Calculated properties

CrBO3 (space group C2/m) by DFT-PBE → heat of formation -2.04 eV per atom
FeBr3 (space group P1) by DFT-PBE → heat of formation -0.46 eV per atom; vs experiment: FeBr3 (R-3): formation enthalpy = -64.1 kcal/mol (298 K)
Pt3Au (space group Pm-3m) by DFT-r2SCAN → heat of formation 0.05 eV per atom
V5W5Ge2C8 (space group R3m), ISPIN = 1 by DFT-r2SCAN → heat of formation -0.32 eV per atom
CaIr2O4 (space group P2/m) by r²SCAN+rVV10 → heat of formation -1.39 eV per atom
MgThS3 (space group Pnma) by DFT-r2SCAN → heat of formation -2.03 eV per atom
ZnAl2Se4 (space group I-4) by r²SCAN+rVV10 → heat of formation -0.98 eV per atom
Rb2CoMn2S4 (space group C222) by DFT-r2SCAN → heat of formation -1.13 eV per atom
Y2Fe3Co (space group P63/mmc) by DFT-PBE → heat of formation -0.10 eV per atom
ZnInSbTe (space group Pmn21) by r²SCAN+rVV10 → heat of formation -0.34 eV per atom
CsMg(N3)3 (space group R-3m) by DFT-r2SCAN → heat of formation -0.04 eV per atom
K2SnO3 (space group Cmc21) by r²SCAN+rVV10 → heat of formation -1.83 eV per atom
GdAuPb (space group F-43m) by DFT-PBE → heat of formation -0.69 eV per atom
FeCr2Se4 (space group C2/m) by DFT-r2SCAN → heat of formation -0.69 eV per atom
ThScAs (space group I4/mmm) by DFT-r2SCAN → heat of formation -1.02 eV per atom
Np2AsTe (space group R-3m) by DFT-PBE → heat of formation -0.69 eV per atom